DFT results

r²SCAN gives Mo$_2$CoNi$_2$Si$_4$ (space group P-3m1) a D(E) averaged from about 0.2 eV below to about 0.2 eV above E$_F$ of 0.949 states/eV per atom.
DFT-LDA predicts that HNiOCl (space group P6$_3$mc) has a maximum local spin moment of 1.494 μ_B.
r²SCAN gives ScSiSe$_3$ (space group R-3) a hole effective mass m$_h$* harmonically averaged over directions of 2.196 m_0.
PBEsol+DMFT predicts that HfFeIrGa (space group F-43m) has a calculated band gap E$_g$ of 0.0 eV.
r²SCAN predicts that a (100)-oriented HfTa$_6$Mo$_2$ surface (space group C2/m) (film thickness 9.8 Å) has a D(E) averaged from about 0.2 eV below to about 0.2 eV above E$_F$ of 1.014 states/eV per atom.
GGA-PBEsol gives a Ga atom occupying a B lattice site (Ga$_{B}$) in ThRh$_2$B$_2$C (space group I4/mmm) (1-in-10 replacement) a ΔE$_{sub}$ of 1.9 eV.
HSE predicts that SrBi$_2$O$_6$ (space group P-31m) has a calculated largest energy gap near the Fermi level of 2.701 eV and a calculated E$_{gap}$ (HOMO-LUMO) of 2.701 eV. Experimentally, SrBi2O6 (P-31m) has an optical gap of 1.93 eV (diffuse reflectance).
GGA-PBEsol predicts that ordered Ta$_{1.5}$Nb$_{1.5}$Pt (space group R32) has an incompressibility of 232 GPa.
GGA-PBEsol predicts that the (10-11) surface of Mn3Ge (space group P63/mmc) (15.0 Å film) (remark: doubtful) has a surface energy σ of 2.4 J/m2.
r²SCAN predicts that Ta substituting for Cr (site 3 of 3) in Ba5Cr5O14 (space group P-3m1) (1 in 5) (remark: not the ground state) has a total magnetic moment per cell of 11 μ_B and a maximum local spin moment of 2.536 μ_B.
HSE gives a (101)-oriented Sr$_2$Cu surface (space group I4/mcm) (film thickness 5.1 Å) a D(E) averaged from about 0.2 eV below to about 0.2 eV above E$_F$ of 0.720 states/eV per atom.
r²SCAN+SOC predicts that a neutral Sb monovacancy (V$_{Sb}$) (next to 4 In) in In$_5$Al$_2$P$_4$Sb$_3$ (space group Cm) (42-atom supercell, referenced to the pure elements) has an E$_{form}$ of 1.7 eV.
GGA-PBEsol predicts that a (100)-oriented SrPdSb surface (space group I4$_1$md) (film thickness 4.5 Å) (remark: doubtful) has a D(E) averaged from about 0.2 eV below to about 0.2 eV above E$_F$ of 0.581 states/eV per atom.
GGA-PBEsol gives BaLiCdGa$_2$ (space group C2) a volume of 24 Å³ per atom.
r²SCAN predicts that a (010)-oriented RhAsS surface (space group Pmn2$_1$) (film thickness 9.4 Å) has a surface energy σ of 1.9 J/m2.
r²SCAN gives a neutral Ru monovacancy (V$_{Ru}$) (site 2 of 2) in Nb$_5$Ru$_3$ (space group P4/mmm) (32-site supercell, μ_Ru at the Ru-rich limit) an E$_{form}$ of 1.7 eV.
r²SCAN gives the (010) surface of NbCrTe5 (space group P21/m) (7.6 Å film) a CBM depth below vacuum of 5.1 eV.
GGA-PBEsol gives a (010)-oriented IrPdSi$_2$ surface (space group Pmc2$_1$) (film thickness 18.2 Å) a calculated band gap E$_g$ of 0.0 eV.
MACE-MPA-0 (machine-learned potential) predicts that a (11-20)-oriented Ti$_4$C$_3$Bi surface (space group R-3m) (film thickness 4.7 Å) has a surface energy σ of 2.3 J/m2.
GGA-PBEsol gives a sheet of Hf4S4TeSe3 an IP of 5.5 eV.
r²SCAN gives Zn$_2$HfSiO$_6$ (space group R3) a volume of 10 Å³ per atom.
GGA-PBEsol gives LaIr$_2$Ga$_2$ (space group I4/mmm) a D(E) averaged from about 0.4 eV below to about 0.4 eV above E$_F$ of 0.470 states/eV per atom.
r²SCAN gives BaNiGe$_3$ (space group Fmm2) an a of 6.328 Å, a lattice parameter b of 6.339 Å, a lattice constant c of 10.10 Å, a mass density of 6.786 g/cm^3, an average distance from each atom to its closest neighbor of 2.625 Å and a mean separation ⟨d⟩ between nickel and its 5 closest neighbors of 2.453 Å.
r²SCAN-L predicts that neutral antisite Ti on the Sn sublattice (Ti$_{Sn}$) in Ti$_6$PdSn (space group Pm-3) (32-atom supercell, referenced to the pure elements) (remark: doubtful: it includes the strain energy of another functional's geometry) has an E$_{form}$ of 1.5 eV.
GGA-PBEsol predicts that Ag$_2$Al$_2$SO$_3$ (space group C2) has a mean separation ⟨d⟩ between sulfur and its 4 closest neighbors of 2.401 Å and a mean separation ⟨d⟩ between oxygen and its 4 closest neighbors of 2.102 Å.
r²SCAN predicts that MgCdTaPd$_9$ (space group I4/mmm) has a mass density of 11.41 g/cm^3, an average distance from each atom to its closest neighbor of 2.758 Å, an a of 5.571 Å, a lattice constant c of 23.92 Å, a mean separation ⟨d⟩ between magnesium and its 12 closest neighbors of 2.820 Å and a mean separation ⟨d⟩ between cadmium and its 12 closest neighbors of 2.822 Å.
rVV10 gives a 2D form of NbPtS$_2$Se$_2$ (space group Pm) (N = 2 layers) a calculated band gap E$_g$ of 0.0 eV.
GGA-PBEsol predicts that Pb substituting for Sn in Cu2SnTe3 (space group Cm) (1 in 5) has a D(E) averaged from about 0.4 eV below to about 0.4 eV above E$_F$ of 0.289 states/eV per atom.
r²SCAN predicts that Ga substituting for Pt (next to 3 Cu and 9 Pt) in Pt6Pd2Cu (space group P-6m2) (4.17% Ga) (remark: doubtful) has a D(E) averaged from about 0.4 eV below to about 0.4 eV above E$_F$ of 1.169 states/eV per atom.
HISS+SOC gives a (010)-oriented LaPSe surface (space group Pnma) (film thickness 11.6 Å) (remark: doubtful: the gap is so narrow that the bands may be crossed or inverted) a calculated min. direct gap of 0.129 eV.
GGA-PBEsol gives a (100)-oriented Co$_2$PtSi$_2$ surface (space group P4/mbm) (film thickness 16.5 Å) (remark: doubtful: a missing or small moment may come from starting with too little spin, or none) a surface energy σ of 2.3 J/m2.
r²SCAN gives a neutral O vacancy (site 2 of 2) in SrCaMo2O8 (space group I-4m2) (36-atom cell) a mean radial displacement of the defect's first coordination shell (positive outward) of 0.121 Å and a maximum host-atom displacement Δr$_{max}$ of 0.302 Å.